We ran B2GP-PLYP-D3(BJ)//ωB97X-D3(BJ) on the gas-phase dissociative ionization e⁻ + SiH2(NHtBu)2 → SiH(NHtBu)2⁺ + H + 2 e⁻ (remark: not checked against measurements) and found that its 0 K thermochemical threshold energy is 9.00 eV.

When CH3CCC(CH3)O* dissociation to CH3C(O)CCCH2* + H* over the Ru/Si-terminated CsCl-type RuSi(110) slab is calculated with optB88-vdW//rev-vdW-DF2 (remark: not checked against measurements), the surface reaction energy ΔE, each adsorbate in its own cell is 0.54 eV.

When the reaction AlH2(Cp)* → AlH(Cp)* + H* on Al/Rh-terminated RhAl(110) is calculated with r²SCAN+rVV10//rev-vdW-DF2 (remark: this method puts whole depositions too far uphill), the surface reaction energy ΔE, each adsorbate in its own cell is 0.01 eV.

When a Pca2_1 HfO2 (100) slab in vacuum (3 cation layers) (polar c axis, bare surfaces) is calculated with r²SCAN+rVV10 (remark: not checked against measurements; it may have no barrier to the lower form; only metastable), the d_1,2 (cation layers numbered from the surface, mean of both surfaces) is 2.543 angstrom.

We ran transition-state theory on rev-vdW-DF2//r²SCAN+rVV10 on (cyclopentadienyl)tris(dimethylamido)hafnium adsorbed on a full inhibitor layer of C6H6 (bound by C6H6 → C6H6*; 2.5 per nm²) on pristine Ru(0001) (1.57 nm² surface unit cell, gas-phase pressure of 10 Pa) (remark: not checked against measurements; with estimated vibrations) and found that its log10 θ_mol,eq (fractional, non-reactive) at 250 °C is -9.4.

We ran transition-state theory on optB88-vdW//r²SCAN+rVV10 on the reaction Mo(NtBu)2(NMe2)* + H2 → MoH(NtBu)(NHtBu)(NMe2)* on O-bound bis(tert-butylimido)(dimethylamido)molybdenum fragment from the reaction of Mo(NtBu)2(NMe2)2 with surface O-H (byproduct HNMe2) on amorphous SiO2 having 4.1 OH per nm² (1.45 nm² surface unit cell, gas-phase pressure of 10 Pa) (remark: not checked against measurements; one patch of a glass that a learned potential made; the product can fall back, so it assumes a further step that takes 1 s; the slab has a lower form; with estimated vibrations) and found that its log₁₀ of the net reaction rate per surface site (s⁻¹) at 150 °C, side reactions ignored is -16.3, its log₁₀ of the net reaction rate per surface site (s⁻¹) at 250 °C, side reactions ignored is -15.4, its log₁₀ of the net reaction rate per surface site (s⁻¹) at 350 °C, side reactions ignored is -14.7 and its log₁₀ of the net reaction rate per surface site (s⁻¹) at 450 °C, side reactions ignored is -14.3.

When the gas-phase reaction Mg(iPr-amd)2 + H2O → Mg(OH)(iPr-amd) + HiPr-amd (iPr-amd: N,N'-diisopropylacetamidinato) is calculated with transition-state theory on PBE0-D3(BJ)//ωB97M-V (remark: not checked against measurements; the saddle lies below the separated products; the reactants first form a complex; a lower saddle may have been missed; the barrier from the reactants' complex may be much higher), the log10 of the rate per molecule in s⁻¹ at a co-reactant partial pressure of 100 Pa and 200 °C is 3.5, the log10 of the rate per molecule in s⁻¹ at a co-reactant partial pressure of 100 Pa and 300 °C is 4.7 and the log10 of the rate per molecule in s⁻¹ at a co-reactant partial pressure of 100 Pa and 400 °C is 4.9.

When interstitial Cr in B4C (Cm) is calculated with DFT-r2SCAN (remark: this charge state isn't settled), the QTAIM charge of the Cr atom with the defect in the +1 charge state is 1.00 e and the QTAIM charge of the Cr atom with the defect in the -1 charge state is 0.79 e.

We ran ωB97M-V//r²SCAN+rVV10 on HNEt2 adsorbed on a free monolayer of MoS2 (coverage 0.72 per nm², intact) (remark: not checked against measurements) and found that its adsorption energy, defined as E(adsorbate/surface) − E(surface) − E(free adsorbate) is -0.52 eV.

We ran transition-state theory on ωB97M(2)//PBE0-D3(BJ) on the gas-phase reaction SiF3(OEt) → SiHF3 + MeCHO (remark: not checked against measurements) and found that its log10 of the high-pressure-limit rate constant in s⁻¹ at 200 °C is -21.5, its log10 of the high-pressure-limit rate constant in s⁻¹ at 300 °C is -15.4 and its log10 of the high-pressure-limit rate constant in s⁻¹ at 400 °C is -11.1.

When the gas-phase DI channel e⁻ + PO2(OH) → 2e⁻ + PO(OH)⁺ + O is calculated with B2GP-PLYP-D3(BJ)//ωB97X-D3(BJ) (remark: not checked against measurements), the 0 K thermochemical threshold energy is 15.81 eV.

When the reaction SiHOC(CH3)(CHC(CH3)(O))* → SiOC(CH3)(CHC(CH3)(O))* + H* on Ni/Si-terminated NiSi(010) (axes b < a < c) is calculated with harmonic transition-state theory on optB88-vdW//rev-vdW-DF2 (remark: the same calculation in rev-vdW-DF2 missed its lab check on barriers), the base-10 logarithm of the forward reaction rate constant in s⁻¹ at 200 °C is 9.0, the base-10 logarithm of the forward reaction rate constant in s⁻¹ at 300 °C is 9.8, the base-10 logarithm of the forward reaction rate constant in s⁻¹ at 400 °C is 10.3 and the lg(k_rev/s⁻¹) at 300 °C, site-normalised, unit coverages is 7.6.

When the gas-phase formation of NbCl4I and HCl from NbCl5 and HI by protonolysis is calculated with r²SCAN-D4//ωB97X-D3(BJ) (remark: the same calculation in ωB97M-V missed its lab check on activation energies), the enthalpy of activation at 298 K (singlet pathway, from separated reactants) is 17.3 kJ/mol.

We ran DFT-r2SCAN on self-trapped holes (a peroxide at charge +2) in amorphous In-Ga-Zn oxide (In:Ga:Zn = 4:1:1) (charge +2, as a peroxide ion, with O bonded to Zn at 2.01 Å, Zn at 2.02 Å, and O bonded to Zn at 2.09 Å, In at 2.13 Å, Zn at 2.35 Å) (remark: a learned potential made the glass) and found that its distance between the two bonded oxygen atoms is 1.509 angstrom, its highest harmonic wavenumber of the defect with the host atoms frozen is 833 cm^-1 and its avg. Bader charge per atom of that O is -0.70 e.

We ran rev-vdW-DF2 with HSE06 band edges on a Sb substitutional on P (Sb(P)) in zinc blende aluminum phosphide (each chemical potential set to the energy per atom of the pure element) (remark: not checked against measurements) and found that its energy of defect formation with the Fermi level at the gap centre is 1.64 eV and its stable charge state q at midgap EF is 0.00 e.

When gadolinium-doped Hf0.5Zr0.5O2 in the polar Pca2_1 phase, Gd on 6.25% of cation sites with compensating V_O on 1.56% of O sites (biaxially strained (-1%) (001) film, one Hf15Zr15Gd2O63 special quasi-random supercell, monodomain state, direction 1 the long axis and direction 3 the polar axis, with P measured from fluorite) is calculated with DFT-r2SCAN (remark: not checked against measurements), the e33 piezoelectric coefficient is -1.06 C/m², the e31 piezoelectric coefficient is -1.13 C/m², the e32 piezoelectric coefficient is -1.59 C/m², the e15 piezoelectric coefficient is -0.13 C/m² and the e24 piezoelectric coefficient is 0.72 C/m².

We ran DFT-r2SCAN on interstitial oxygen in amorphous gallium zinc oxide (Ga:Zn = 2:1) (peroxide configuration when the defect charge is 0, one O coordinated by two Ga (1.86, 1.92 Å), the other by Ga (2.04 Å) and Zn (2.11 Å)) (remark: a learned potential made the glass; not checked against measurements, and a related check on crystals missed; a single hole may be bound too weakly; one site in one model; a lower form of another sort isn't counted) and found that its charge-state transition level (0/-1) under the CBM is 1.47 eV and its charge-state transition level (0/-1) referenced to the VBM is 0.08 eV.

When a Ga atom (neighbours O at 1.82, 1.84 and 1.86 Å; nearest metal Zn at 2.81 Å; 1.65 Å from the defect) with the most spin in its sphere at an O vacancy (charge +1; the missing O was bonded to 1 In, 1 Ga and 1 Zn; nearest metals Ga at 1.7 Å, In at 2.0 Å, Zn at 2.3 Å, In at 3.2 Å and Zn at 3.4 Å) in amorphous indium gallium zinc oxide with an atomic ratio of In:Ga:Zn = 4:2:3 is calculated with HSE06 on r²SCAN geometries (remark: a learned potential made the glass; this form is never the stable one in HSE06), the s contribution to the local spin moment in the PAW sphere is 0.060 electrons, the p-projected spin density integrated over the atomic PAW sphere is 0.094 electrons and the nd↑ − nd↓ in the atom's PAW sphere is 0.010 electrons.

When the reaction 16/3 RuAl(s) + [RuCl2(CO)3]2(g) → 2 Al2O3(s) + 22/3 Ru(s) + 6 C(s) + 2/3 [AlCl3]2(g) is calculated with rev-vdW-DF2 (remark: this method missed its lab check, putting depositions too far uphill), the electronic energy change of the reaction, ΔE is -19.95 eV, the free energy change of the reaction at 200 °C, 1 bar of each gas is -18.26 eV, the free energy change of the reaction at 300 °C, 1 bar of each gas is -17.92 eV and the free energy change of the reaction at 400 °C, 1 bar of each gas is -17.56 eV.

When acac/Mo(111) (1.55 nm² cell, acac: acetylacetonate) is calculated with rev-vdW-DF2, the work function at a coverage of 3.2 per nm² is 2.99 eV, the Δq_Bader per adsorbate (mean, negative for electron gain) at 3.2 nm⁻² is -1.41 e, the work function at a coverage of 3.9 per nm² is 2.67 eV and the Δq_Bader per adsorbate (mean, negative for electron gain) at 3.9 nm⁻² is -1.11 e.

When gaseous BH3(thf)⁺ (doublet, cation of: trihydrido(tetrahydrofuran)boron) is calculated with ωB97X-D3(BJ), the highest Hirshfeld spin population of any monatomic H ligand on the central B atom is 0.25 and the Hirshfeld spin population on the tetrahydrofuran ligand is 0.11.

When atomic H adsorbed on Si(111), with one F on each top Si atom (surface coverage 0.87 /nm²) is calculated with HSE06-D3//r²SCAN+rVV10 (remark: not checked against measurements; an idealized termination; a bond of the surface opens), the adsorption energy, defined as E(adsorbate/surface) − E(surface) − E(free adsorbate) is -0.87 eV and the Ead referenced to 0.5 H2 is 1.40 eV.

We ran PBE0-D3(BJ)//ωB97X-D3(BJ) on gaseous MoCp(NH2)2 (name: diamido(cyclopentadienyl)molybdenum) (remark: a ground state's spin is unsure) and found that its ΔEel(quartet → doublet) is 0.15 eV.

We ran ωB97M-V//ωB97X-D3(BJ) on gaseous IrCp(PF3) (name: (cyclopentadienyl)(trifluorophosphine)iridium) (remark: the singlet is spin-contaminated, so the true gap may differ much; a ground state's spin is unsure) and found that its triplet-to-singlet electronic energy change is 0.12 eV.